Computed values

crystal  space group  case  functional  result  observed
C40 tantalum disilicide  No. 181  -  r2SCAN  lattice constant a 4.780 Å; lattice constant c 6.554 Å; density 9.109 g/cm³; mean distance to the nearest neighbour 2.566 Å  a = 4.773, c = 6.552 Å (CrSi2 type), density = 9.14 g/cm³ (hexagonal, theoretical density)
Y2NBi  No. 129  -  r2SCAN  lattice constant a 4.547 Å; lattice constant c 9.062 Å; density 7.105 g/cm³; mean distance to the nearest neighbour 2.502 Å; shortest distance from Bi to its first shell of neighbours 3.216 Å; longest distance from Bi to its first shell of neighbours 3.865 Å  -
Si2Se2SO  No. 5  -  r2SCAN  lattice constant a 10.02 Å; lattice constant b 5.932 Å; lattice constant c 5.241 Å; density 3.216 g/cm³; mean distance to the nearest neighbour 1.932 Å; mean distance from S to its 2 nearest neighbours 2.138 Å  -
Na2AsPS4  P1  +2% uniaxial strain along [001]  r2SCAN  lattice constant a 5.598 Å; lattice constant b 5.765 Å; lattice constant c 6.964 Å; density 2.468 g/cm³; mean distance to the nearest neighbour 2.312 Å; shortest distance from As to its first shell of neighbours 2.176 Å  -
half-Heusler TiCoAs  No. 216  at 8 GPa  r2SCAN  lattice constant a 5.492 Å; density 7.287 g/cm³; mean distance to the nearest neighbour 2.378 Å; shortest distance from Co to its first shell of neighbours 2.378 Å; longest distance from Co to its first shell of neighbours 2.378 Å; change in volume -4.034 %  -
ordered Ga0.2In0.8P0.4As0.6  No. 44  +1% biaxial strain in the (001) plane  r2SCAN  lattice constant a 4.231 Å; lattice constant b 4.241 Å; lattice constant c 29.46 Å; density 5.126 g/cm³; mean distance to the nearest neighbour 2.558 Å; shortest distance from Ga to its first shell of neighbours 2.454 Å  -
Rb2CuAuC4  No. 47  at 1.5 GPa  HSE06  lattice constant a 4.912 Å; lattice constant b 5.155 Å; lattice constant c 7.782 Å; density 4.040 g/cm³; mean distance to the nearest neighbour 1.896 Å; shortest distance from C to its first shell of neighbours 1.231 Å  -
Sc2Se3 (scandium sesquiselenide)  No. 71  +1% uniaxial strain along [010]  r2SCAN  lattice constant a 3.825 Å; lattice constant b 5.449 Å; lattice constant c 11.86 Å; density 4.389 g/cm³; mean distance to the nearest neighbour 2.687 Å; shortest distance from Sc to its first shell of neighbours 2.681 Å  unstrained Sc2Se3 (Sc2S3 type, orthorhombic, Fddd): density = 4.55 g/cm³ (298 K)
Mg2B  No. 164  -  PBEsol  lattice constant a 3.137 Å; lattice constant c 11.08 Å; density 2.089 g/cm³; mean distance to the nearest neighbour 2.462 Å  -
Au3SF2  No. 71  -  r2SCAN+D3(BJ)  lattice constant a 3.535 Å; lattice constant b 4.696 Å; lattice constant c 12.03 Å; density 10.99 g/cm³; mean distance to the nearest neighbour 2.268 Å; shortest distance from S to its first shell of neighbours 2.348 Å  -
In3PSb2  No. 156  -  r2SCAN  lattice constant a 4.484 Å; lattice constant c 11.01 Å; density 5.362 g/cm³; mean distance to the nearest neighbour 2.696 Å  -
Sc4AsP2Te  Cmmm  -  r2SCAN  lattice constant a 7.803 Å; lattice constant b 10.99 Å; lattice constant c 3.881 Å; density 4.432 g/cm³; mean distance to the nearest neighbour 2.700 Å  -
Ga3AlP4  R3m  -  PBEsol  lattice constant a 3.850 Å; lattice constant c 37.72 Å; density 3.705 g/cm³; mean distance to the nearest neighbour 2.356 Å; shortest distance from Al to its first shell of neighbours 2.358 Å; longest distance from Al to its first shell of neighbours 2.364 Å  -
ordered Cd0.25Hg0.75Te  No. 160  -  r2SCAN  lattice constant a 4.649 Å; lattice constant c 45.46 Å; density 7.170 g/cm³; mean distance to the nearest neighbour 2.843 Å; shortest distance from Cd to its first shell of neighbours 2.840 Å; longest distance from Cd to its first shell of neighbours 2.842 Å  -
ScPt2Sn  No. 194  -  r2SCAN  lattice constant a 4.446 Å; lattice constant c 8.713 Å; density 12.33 g/cm³; mean distance to the nearest neighbour 2.744 Å  -
Nb2TiSiC4  No. 156  +1.6% uniaxial strain along [11-20]  r2SCAN  lattice constant a 3.345 Å; lattice constant c 10.62 Å; density 4.956 g/cm³; mean distance to the nearest neighbour 1.995 Å; shortest distance from Nb to its first shell of neighbours 2.059 Å; longest distance from Nb to its first shell of neighbours 2.094 Å  -
BaSiP2O8  No. 12  -2% uniaxial strain along [010]  r2SCAN  lattice constant a 7.992 Å; lattice constant b 4.874 Å; lattice constant c 7.695 Å; density 3.950 g/cm³; mean distance to the nearest neighbour 1.649 Å; shortest distance from Ba to its first shell of neighbours 2.781 Å  -
InCdBiCl6  No. 149  -  HSE06  lattice constant a 6.995 Å; lattice constant c 7.026 Å; density 3.619 g/cm³; mean distance to the nearest neighbour 2.729 Å; mean distance from Cl to its 2 nearest neighbours 2.689 Å  -
MnCoNi4  No. 47  -  r2SCAN  lattice constant a 2.527 Å; lattice constant b 3.455 Å; lattice constant c 7.590 Å; density 8.735 g/cm³; mean distance to the nearest neighbour 2.470 Å; mean distance from Co to its 12 nearest neighbours 2.477 Å  -
ordered Sn0.5Ge0.5O2  No. 65  +1.5% biaxial strain in the (001) plane  r2SCAN  lattice constant a 6.533 Å; lattice constant b 6.649 Å; lattice constant c 3.021 Å; density 6.462 g/cm³; mean distance to the nearest neighbour 1.938 Å; shortest distance from Ge to its first shell of neighbours 1.907 Å  -
YLuV2Se8  No. 82  +0.75% biaxial strain in the (001) plane  r2SCAN  lattice constant a 6.439 Å; lattice constant c 14.42 Å; density 5.541 g/cm³; mean distance to the nearest neighbour 2.404 Å; shortest distance from V to its first shell of neighbours 2.295 Å; longest distance from V to its first shell of neighbours 2.300 Å  -
B2NP  No. 115  +0.8% biaxial strain in the (001) plane  PBEsol  lattice constant a 2.909 Å; lattice constant c 4.119 Å; density 3.173 g/cm³; mean distance to the nearest neighbour 1.736 Å; shortest distance from N to its first shell of neighbours 1.684 Å; longest distance from N to its first shell of neighbours 1.684 Å  -
TiWCu  No. 129  +1.2% biaxial strain in the (110) plane  r2SCAN  lattice constant a 3.151 Å; lattice constant c 8.938 Å; density 11.05 g/cm³; mean distance to the nearest neighbour 2.622 Å; shortest distance from Ti to its first shell of neighbours 2.627 Å; longest distance from Ti to its first shell of neighbours 2.779 Å  -
V3Zn6Al2Ga  C2/m  -0.75% biaxial strain in the (001) plane  r2SCAN  lattice constant a 9.321 Å; lattice constant b 5.285 Å; lattice constant c 6.612 Å; density 6.822 g/cm³; mean distance to the nearest neighbour 2.638 Å; shortest distance from Al to its first shell of neighbours 2.642 Å  -
ordered Ge0.5Si0.5O2  No. 65  -  r2SCAN  lattice constant a 6.047 Å; lattice constant b 6.112 Å; lattice constant c 2.776 Å; density 5.332 g/cm³; mean distance to the nearest neighbour 1.804 Å; shortest distance from Si to its first shell of neighbours 1.794 Å  -
ZrTa3C4  No. 221  -  PBEsol  lattice constant a 4.490 Å; density 12.52 g/cm³; mean distance to the nearest neighbour 2.245 Å  -
Ga6P2As3Sb  No. 115  +1% biaxial strain in the (001) plane  HSE06  lattice constant a 4.060 Å; lattice constant c 16.92 Å; density 4.924 g/cm³; mean distance to the nearest neighbour 2.453 Å; shortest distance from Sb to its first shell of neighbours 2.596 Å; longest distance from Sb to its first shell of neighbours 2.596 Å  -
Y3GaSe2  No. 71  -  r2SCAN  lattice constant a 4.014 Å; lattice constant b 5.820 Å; lattice constant c 12.66 Å; density 5.550 g/cm³; mean distance to the nearest neighbour 2.897 Å; shortest distance from Se to its first shell of neighbours 2.911 Å  -
Hf2CrN  No. 164  -  PBEsol  lattice constant a 3.111 Å; lattice constant c 13.96 Å; density 12.01 g/cm³; mean distance to the nearest neighbour 2.380 Å  -
Te4Sb3AsI4  No. 8  -  rVV10  lattice constant a 13.62 Å; lattice constant b 8.596 Å; lattice constant c 10.07 Å; density 5.460 g/cm³; mean distance to the nearest neighbour 3.004 Å; β of the conventional cell 131.3 °  -
WRh3  No. 194  -  r2SCAN  lattice constant a 5.465 Å; lattice constant c 4.342 Å; density 14.57 g/cm³; mean distance to the nearest neighbour 2.682 Å; mean distance from W to its 12 nearest neighbours 2.707 Å  a = 5.453, c = 4.35 Å (MgCd3 type, ordered by annealing at 1200 C, X-ray diffraction)
Hf4RhAu  P4/mmm  -  r2SCAN  lattice constant a 3.240 Å; lattice constant c 11.13 Å; density 14.41 g/cm³; mean distance to the nearest neighbour 2.894 Å  -